[r2SCAN meta-GGA] rutile tin dioxide, Zn incorporated on the Sn sublattice, most stable geometry for each charge state (remark: not checked against measurements): lowest principal value of the elastic dipole (positive if it expands the crystal) (charge -2, Fermi level at the valence band top) = 1.3 eV, middle principal value of the elastic dipole (positive if it expands the crystal) (charge -2, Fermi level at the valence band top) = 1.6 eV, highest principal value of the elastic dipole (positive if it expands the crystal) (charge -2, Fermi level at the valence band top) = 5.3 eV
[HSE06 hybrid DFT] hexagonal gallium nitride, Sb incorporated on the N sublattice, most stable geometry for each charge state (remark: not checked against measurements): lowest principal value of the elastic dipole (positive if it expands the crystal) (charge 0) = 29.7 eV, middle principal value of the elastic dipole (positive if it expands the crystal) (charge 0) = 29.7 eV, highest principal value of the elastic dipole (positive if it expands the crystal) (charge 0) = 30.8 eV
[r2SCAN meta-GGA] 4H-silicon carbide (space group P6_3mc), P incorporated on the C sublattice paired with O incorporated on the C sublattice, most stable geometry for each charge state (remark: the pair may not be bound; not checked against measurements): lowest principal value of the elastic dipole (positive if it expands the crystal) (charge +3, Fermi level at the valence band top) = 4.2 eV, middle principal value of the elastic dipole (positive if it expands the crystal) (charge +3, Fermi level at the valence band top) = 20.2 eV, highest principal value of the elastic dipole (positive if it expands the crystal) (charge +3, Fermi level at the valence band top) = 25.9 eV
[HSE06 hybrid DFT] HfO2 (space group Pca21), Sr on Hf's site, in its lowest form at each charge (remark: not checked against measurements): lowest principal value of the elastic dipole (positive if it expands the crystal) (charge 0) = 16.5 eV, middle principal value of the elastic dipole (positive if it expands the crystal) (charge 0) = 18.5 eV, highest principal value of the elastic dipole (positive if it expands the crystal) (charge 0) = 26.3 eV
[HSE06 hybrid DFT] diamond cubic silicon, C interstitial paired with a substitutional Al atom, most stable geometry for each charge state: lowest principal value of the elastic dipole (positive if it expands the crystal) (charge 0) = -4.2 eV, middle principal value of the elastic dipole (positive if it expands the crystal) (charge 0) = 9.8 eV, highest principal value of the elastic dipole (positive if it expands the crystal) (charge 0) = 15.4 eV
[GGA-PBEsol] delta-titanium nitride, vacancy on the Ti sublattice paired with Zn incorporated on the Ti sublattice, in the lowest-lying minimum on its diffusion path (remark: a rival form or path lies close; not checked against measurements): lowest principal value of the elastic dipole (positive if it expands the crystal) = -6.2 eV, middle principal value of the elastic dipole (positive if it expands the crystal) = -3.1 eV, highest principal value of the elastic dipole (positive if it expands the crystal) = -3.1 eV
[r2SCAN meta-GGA] rhombohedral perovskite lanthanum aluminate, H interstitial paired with a vacancy on the Al sublattice, most stable geometry for each charge state (remark: rough, as the host's stress is far from linear; not checked against measurements): lowest principal value of the elastic dipole (positive if it expands the crystal) (charge -2, Fermi level at the valence band top) = 5.3 eV, middle principal value of the elastic dipole (positive if it expands the crystal) (charge -2, Fermi level at the valence band top) = 10.3 eV, highest principal value of the elastic dipole (positive if it expands the crystal) (charge -2, Fermi level at the valence band top) = 10.5 eV
[HSEsol] alpha-quartz silica (space group P3_221), Y incorporated on the Si sublattice, most stable geometry for each charge state (remark: not checked against measurements): lowest principal value of the elastic dipole (positive if it expands the crystal) (charge -1, Fermi level at the valence band top) = -0.3 eV, middle principal value of the elastic dipole (positive if it expands the crystal) (charge -1, Fermi level at the valence band top) = 5.3 eV, highest principal value of the elastic dipole (positive if it expands the crystal) (charge -1, Fermi level at the valence band top) = 13.6 eV
[HSE06 hybrid DFT] β-silicon nitride (space group P6_3/m), Y incorporated on the Si sublattice, most stable geometry for each charge state (remark: not checked against measurements): lowest principal value of the elastic dipole (positive if it expands the crystal) (charge -1, Fermi level at the valence band top) = 20.2 eV, middle principal value of the elastic dipole (positive if it expands the crystal) (charge -1, Fermi level at the valence band top) = 29.9 eV, highest principal value of the elastic dipole (positive if it expands the crystal) (charge -1, Fermi level at the valence band top) = 33.9 eV
[r2SCAN meta-GGA] wurtzite aluminum nitride, H interstitial paired with Ge incorporated on the Al sublattice, most stable geometry for each charge state (remark: the pair may not be bound; not checked against measurements): lowest principal value of the elastic dipole (positive if it expands the crystal) (charge +2, Fermi level at the valence band top) = 1.4 eV, middle principal value of the elastic dipole (positive if it expands the crystal) (charge +2, Fermi level at the valence band top) = 1.4 eV, highest principal value of the elastic dipole (positive if it expands the crystal) (charge +2, Fermi level at the valence band top) = 21.5 eV
[HSE06 hybrid DFT] HfZrO4 (space group Pc), Mn on Hf's site, an ordered alloy, in its lowest form at each charge (remark: the supercell may bias an open shell's anisotropy; not checked against measurements): lowest principal value of the elastic dipole (positive if it expands the crystal) (charge -1, Fermi level at the valence band top) = -7.5 eV, middle principal value of the elastic dipole (positive if it expands the crystal) (charge -1, Fermi level at the valence band top) = -4.0 eV, highest principal value of the elastic dipole (positive if it expands the crystal) (charge -1, Fermi level at the valence band top) = 4.2 eV
[r2SCAN meta-GGA] alpha-quartz germanium dioxide, H interstitial paired with F incorporated on the O sublattice, most stable geometry for each charge state (remark: not checked against measurements): lowest principal value of the elastic dipole (positive if it expands the crystal) (charge 0) = -1.2 eV, middle principal value of the elastic dipole (positive if it expands the crystal) (charge 0) = 2.8 eV, highest principal value of the elastic dipole (positive if it expands the crystal) (charge 0) = 9.9 eV
[HSE06 hybrid DFT] zircon-type hafnium silicate, H interstitial paired with the H interstitial, most stable geometry for each charge state (remark: not checked against measurements): lowest principal value of the elastic dipole (positive if it expands the crystal) (charge -2, Fermi level at the valence band top) = -1.5 eV, middle principal value of the elastic dipole (positive if it expands the crystal) (charge -2, Fermi level at the valence band top) = 5.3 eV, highest principal value of the elastic dipole (positive if it expands the crystal) (charge -2, Fermi level at the valence band top) = 22.3 eV
[r2SCAN meta-GGA] monoclinic ZrO2 (space group P21/c), interstitial F next to interstitial H, in its lowest form at each charge (remark: not checked against measurements): lowest principal value of the elastic dipole (positive if it expands the crystal) (charge 0) = 0.2 eV, middle principal value of the elastic dipole (positive if it expands the crystal) (charge 0) = 7.0 eV, highest principal value of the elastic dipole (positive if it expands the crystal) (charge 0) = 9.4 eV
[r2SCAN meta-GGA] cubic diamond (carbon), substitutional Si atom paired with a substitutional B atom, most stable geometry for each charge state: lowest principal value of the elastic dipole (positive if it expands the crystal) (charge +1, Fermi level at the valence band top) = 18.0 eV, middle principal value of the elastic dipole (positive if it expands the crystal) (charge +1, Fermi level at the valence band top) = 34.5 eV, highest principal value of the elastic dipole (positive if it expands the crystal) (charge +1, Fermi level at the valence band top) = 34.5 eV
[HSE06 hybrid DFT] magnesium oxide (MgO) (space group Fm-3m), vacancy on the O sublattice paired with Li incorporated on the Mg sublattice, most stable geometry for each charge state (remark: not checked against measurements): lowest principal value of the elastic dipole (positive if it expands the crystal) (charge +1, Fermi level at the valence band top) = 1.3 eV, middle principal value of the elastic dipole (positive if it expands the crystal) (charge +1, Fermi level at the valence band top) = 3.6 eV, highest principal value of the elastic dipole (positive if it expands the crystal) (charge +1, Fermi level at the valence band top) = 3.6 eV
[DD-r2SCAN] cubic aluminum arsenide, Al on the As site, most stable geometry for each charge state (remark: not checked against measurements): lowest principal value of the elastic dipole (positive if it expands the crystal) (charge 0) = 2.8 eV, middle principal value of the elastic dipole (positive if it expands the crystal) (charge 0) = 3.8 eV, highest principal value of the elastic dipole (positive if it expands the crystal) (charge 0) = 8.8 eV
[r2SCAN meta-GGA] theta-copper dialuminide (space group I4/mcm), Ti incorporated on the Al sublattice (remark: not checked against measurements): lowest principal value of the elastic dipole (positive if it expands the crystal) = -1.8 eV, middle principal value of the elastic dipole (positive if it expands the crystal) = 1.1 eV, highest principal value of the elastic dipole (positive if it expands the crystal) = 1.2 eV
[r2SCAN meta-GGA] hexagonal La2O3 (space group P-3m1), Ge on La's site next to a vacancy of La, in its lowest form at each charge (remark: not checked against measurements): lowest principal value of the elastic dipole (positive if it expands the crystal) (charge -2, Fermi level at the valence band top) = -7.6 eV, middle principal value of the elastic dipole (positive if it expands the crystal) (charge -2, Fermi level at the valence band top) = -3.1 eV, highest principal value of the elastic dipole (positive if it expands the crystal) (charge -2, Fermi level at the valence band top) = 1.1 eV
[HSE06 hybrid DFT] wurtzite zinc oxide (space group P6_3mc), H interstitial paired with N incorporated on the O sublattice, most stable geometry for each charge state (remark: not checked against measurements): lowest principal value of the elastic dipole (positive if it expands the crystal) (charge +1, Fermi level at the valence band top) = 7.1 eV, middle principal value of the elastic dipole (positive if it expands the crystal) (charge +1, Fermi level at the valence band top) = 8.2 eV, highest principal value of the elastic dipole (positive if it expands the crystal) (charge +1, Fermi level at the valence band top) = 9.7 eV
[r2SCAN meta-GGA] C54 titanium disilicide (space group Fddd), Au incorporated on the Ti sublattice (remark: not checked against measurements): lowest principal value of the elastic dipole (positive if it expands the crystal) = 0.4 eV, middle principal value of the elastic dipole (positive if it expands the crystal) = 2.6 eV, highest principal value of the elastic dipole (positive if it expands the crystal) = 6.8 eV
[GGA-PBEsol] rock-salt titanium carbide (space group Fm-3m), N interstitial, in the lowest-lying minimum on its diffusion path (remark: a rival form or path lies close; not checked against measurements): lowest principal value of the elastic dipole (positive if it expands the crystal) = 4.1 eV, middle principal value of the elastic dipole (positive if it expands the crystal) = 4.1 eV, highest principal value of the elastic dipole (positive if it expands the crystal) = 23.9 eV
[DD-r2SCAN] IGZO (InGaZnO4) (space group P2/m), P incorporated on the O sublattice, ordered cations, ground-state configuration in each charge state (remark: not checked against measurements): lowest principal value of the elastic dipole (positive if it expands the crystal) (charge +1, Fermi level at the valence band top) = 8.2 eV, middle principal value of the elastic dipole (positive if it expands the crystal) (charge +1, Fermi level at the valence band top) = 16.8 eV, highest principal value of the elastic dipole (positive if it expands the crystal) (charge +1, Fermi level at the valence band top) = 32.5 eV
[DD-r2SCAN] corundum (alumina), vacancy on the O sublattice paired with N incorporated on the O sublattice, most stable geometry for each charge state (remark: not checked against measurements): lowest principal value of the elastic dipole (positive if it expands the crystal) (charge -1, Fermi level at the valence band top) = -2.8 eV, middle principal value of the elastic dipole (positive if it expands the crystal) (charge -1, Fermi level at the valence band top) = 3.6 eV, highest principal value of the elastic dipole (positive if it expands the crystal) (charge -1, Fermi level at the valence band top) = 9.0 eV